First-principles data

α-cristobalite SiO₂(101) with a single-silanol density of 4.9 nm⁻², band of the Ge-O stretch of OH bonded to Ge (one mode per cell) at the reacting site before the step Ge-O-H* + HfCl4 → Ge-O-HfCl3* + HCl (earlier: GeCl4 binds at O-H and loses Cl as HCl, then H2O replaces the grafted group's Cl with OH, releasing HCl (three times)), 1.6 nm² per periodic cell by rev-vdW-DF2 -> mean length of the stretching bonds 1.773 Å